Calculated properties

(2×1) Si(100) with one chlorine atom chemisorbed on each atom of the surface dimers, etch step (*Ge)(*Si)(*SiCl)SiCl + HCl(g) → (*Ge)(*SiCl)SiCl2 + *SiH (HCl breaking the Si-Si back bond; Ge in place of one of the site's Si neighbours), 1.18 nm² supercell by r²SCAN+rVV10 (remark: this method missed its lab check on barriers; a higher saddle may lie on the way) => E(TS) − E(adsorbed reactants) 1.68 eV, relative TS energy (separated reactants = 0) 1.51 eV, back-reaction barrier 1.42 eV, overall activation barrier ΔE‡ (largest uphill difference between any state and a subsequent one) 1.68 eV
a-SiO$_{2}$ (4.1 OH/nm²), reaction O-H* + CCTBA → O-Co2(CO)6(C6H10·H)* (CCTBA = dicobalt hexacarbonyl tert-butylacetylene), 1.45 nm² surface unit cell by optB88-vdW//r²SCAN+rVV10 (remark: r2SCAN+rVV10 missed its lab check on barriers; one patch of a glass that a learned potential made; the adsorbed and transition states count from slightly different forms of the surface; the reference surface relaxed to a lower form; the slab has a lower form) => E$_{TS}$ − E$_{IS}$, with the adsorbed state as initial state (IS) 1.40 eV